First-principles data

r²SCAN with HSE06's shift gives melt-quenched amorphous (Ta2O5)0.78(Nb2O5)0.17(Al2O3)0.05 (remark: a learned potential made the glass) a calculated Tauc optical gap of 4.47 eV and a refractive index at a wavelength of 633 nm of 2.090. r²SCAN gives a-Fe75Co5B10P10 (remark: a learned potential made the glass) a mass density ρm of 7.282 g/cm3, an average coordination number of 12.2, an average bond distance of 2.516 Å and a formation energy of -0.0398 eV atom⁻¹. r²SCAN+rVV10 gives melt-quenched amorphous As33Se28S39 (remark: a learned potential made the glass) a mass density ρm of 3.519 g/cm3, an elastic modulus (E) of 13.1 GPa, an average coordination number of 2.33, an average bond distance of 2.318 Å and a formation energy of -0.0291 eV atom⁻¹. r²SCAN predicts that amorphous Si50Al36Ca14 oxynitride with 50% N (remark: a learned potential made the glass) has a zero-frequency dielectric constant of 8.82.